Computed values

crystal & symmetry & case & method & remark & principal ²⁹Si hyperfine value (smallest in size) [MHz] & principal ²⁹Si hyperfine value (middle in size) [MHz] & principal ²⁹Si hyperfine value (largest in size) [MHz] \\
\hline
4H-carborundum & - & interstitial Si, 4H polytype, charge -1, spin 1/2, about C1 symmetry, nucleus: Si with 4 C at 1.83 to 1.90 Å, 2.76 Å from the atom with the most spin & HSE06 & this charge is never the stable one; the isotropic part lacks core polarization & -19.5 & -19.6 & -24.0 \\
diamond cubic Si & Fd-3m & interstitial Ta, charge 0, spin 1/2, about C3v symmetry, nucleus: Si with 4 Si at 2.32 to 2.35 Å, 4.84 Å from the atom with the most spin & HSE06 & sensitive to the k-mesh; the isotropic part lacks core polarization & -51.0 & -51.0 & -64.4 \\
beta-Si3N4 & P63/m & interstitial Si, charge +1, spin 1/2, about S6 symmetry, nucleus: Si with 6 N at 2.51 to 2.53 Å and 6 Si at 2.84 to 2.85 Å, part of the defect and with the most spin & HSE06 & the isotropic part lacks core polarization & -51.0 & 239 & 239 \\
α-quartz silicon(IV) oxide & P3$_{2}$21, No. 154 & B on the Si site, charge +1, spin 1, about C2 symmetry, nucleus: Si with 4 O at 1.60 to 1.63 Å, 3.87 Å from the atom with the most spin, mean of 2 alike & HSE06 & a lower, rearranged state exists; HSE06, which gave the structure, may spread the hole too far; the isotropic part lacks core polarization & 0.88 & 1.28 & 1.32 \\